Simulation summary

BaLaO2 (P21/m) was studied in r2SCAN meta-GGA, where its density ρ equals 5.61 g/cm³, its energy relative to the most stable decomposition products equals 41 meV atom⁻¹, its cohesive energy per atom equals 5.87 eV/atom and its DOS(E_F) equals 0.05 per eV per atom. orthorhombic Ga7Al4As11 (Imm2, orthorhombic) was studied in r2SCAN meta-GGA, where its magnetic moment equals 0.00 μ_B/atom. YbBO3 (R-3c) was studied in r2SCAN meta-GGA, where its density ρ equals 6.75 g/cm³, its energy relative to the most stable decomposition products equals 35 meV atom⁻¹ and its cohesive energy per atom equals 6.46 eV/atom. Within r2SCAN+rVV10, LaNbS4 (I4/mcm) is found to have a magnetic moment of 0.00 μ_B/atom.